DFT results

1. amorphous In-Zn oxide (In:Zn = 1:1), O atom (bonded to 1 In and 3 Zn; 2.80 Å from the defect) at an O vacancy holding one H (charge -1; as H on metal; the missing O was bonded to 1 In and 3 Zn; nearest metals Zn at 2.2 Å, Zn at 2.2 Å, Zn at 2.2 Å, In at 2.3 Å and Zn at 2.7 Å): r2SCAN (remark: such values missed their lab check; a learned potential made the glass; it may ionize in a larger cell; metals trap two of the electrons, and in HSE06 such forms are almost never as stable as charge +1; the sign means little, as η is near 1) quadrupole coupling C_Q of ¹⁷O 2.57 MHz, field-gradient asymmetry η 0.99
2. amorphous In-Ga-Zn oxide (In:Ga:Zn = 2:3:1), O atom (bonded to 1 In, 1 Ga and 1 Zn; 2.59 Å from the defect) at interstitial H (charge -1; as H on metal; nearest metals Ga at 1.6 Å, In at 2.0 Å, Zn at 3.0 Å, Ga at 3.1 Å and In at 3.5 Å): HSE06 on r2SCAN geometries (remark: such values missed their lab check; a learned potential made the glass; usually not the lowest form at this charge; includes a lasting rearrangement of the glass) quadrupole coupling C_Q of ¹⁷O 4.57 MHz
3. amorphous In-Ga-Zn oxide (In:Ga:Zn = 5:1:6), O atom (bonded to 2 In and 2 Zn; 2.93 Å from the defect) at an O vacancy holding two H (charge 0; as two H on metals; the missing O was bonded to 4 Zn; nearest metals Zn at 1.9 Å, Zn at 1.9 Å, Zn at 1.9 Å, Zn at 2.2 Å and Ga at 3.5 Å): LAK on r2SCAN geometries (remark: such values missed their lab check; a learned potential made the glass) quadrupole coupling C_Q of ¹⁷O -1.50 MHz
4. non-crystalline Ga-Zn oxide of metal composition Ga:Zn = 2:1, O atom (of a hydroxyl; neighbours Ga at 1.89 Å (which has 5 O), Zn at 1.95 Å (4 O); H at 0.968 Å; 0.97 Å from the defect) at interstitial H (charge +1; as a hydroxyl; nearest metals Zn at 2.4 Å, Ga at 2.4 Å, Ga at 2.6 Å, Zn at 2.6 Å and Ga at 2.8 Å): LAK on r2SCAN geometries (remark: such values missed their lab check; a learned potential made the glass; includes a lasting rearrangement of the glass) quadrupole coupling C_Q of ¹⁷O 7.03 MHz, field-gradient asymmetry η 0.80
5. amorphous-phase InGaZnO4, O atom (bonded to 2 In and 1 Zn; 2.95 Å from the defect) at an O vacancy with one H 2.3 Å away (charge +1; as H on metal; the missing O was bonded to 1 In, 1 Ga and 2 Zn; the metals nearest to the vacant site are Ga at 2.0 Å, Zn at 2.2 Å, Zn at 2.4 Å, In at 3.0 Å and Ga at 3.1 Å): r2SCAN (remark: such values missed their lab check; a learned potential made the glass) quadrupole coupling C_Q of ¹⁷O 5.25 MHz, field-gradient asymmetry η 0.86
6. non-crystalline Ga-Zn oxide of metal composition Ga:Zn = 1:5, O atom (bonded to 4 Zn; 2.63 Å from the defect) at an O vacancy holding one H (charge -1; as H on metal; the missing O was bonded to 4 Zn; nearest metals Zn at 1.6 Å, Zn at 1.8 Å, Zn at 2.1 Å, Zn at 2.3 Å and Zn at 3.1 Å): HSE06 on r2SCAN geometries (remark: such values missed their lab check; a learned potential made the glass; it may ionize in a larger cell; metals trap two of the electrons, and in HSE06 such forms are almost never as stable as charge +1) quadrupole coupling C_Q of ¹⁷O 2.54 MHz
7. non-crystalline In-Ga oxide of metal composition In:Ga = 1:5, O atom (bonded to 1 In and 2 Ga at 1.86 to 2.08 Å), defect-free, quenched sample 4: r2SCAN (remark: such values missed their lab check; a learned potential made the glass) quadrupole coupling C_Q of ¹⁷O 5.21 MHz, field-gradient asymmetry η 0.61
8. non-crystalline In-Ga oxide of metal composition In:Ga = 1:2, O atom (bonded to 1 In and 2 Ga; 2.69 Å from the defect) (the lower in coupling of 2 such) at an O vacancy holding one H (charge +1; as H on metal; the missing O was bonded to 3 Ga; nearest metals Ga at 1.9 Å, Ga at 2.3 Å, Ga at 2.7 Å, Ga at 2.9 Å and Ga at 2.9 Å): HSE06 on r2SCAN geometries (remark: such values missed their lab check; a learned potential made the glass) quadrupole coupling C_Q of ¹⁷O 3.41 MHz